monoclinic ordered Hf₀.₅Ti₀.₅VO₄ (P2, no. 3), external pressure of 4.5 GPa | GGA-PBEsol | atomic volume 11.3 Å³/atom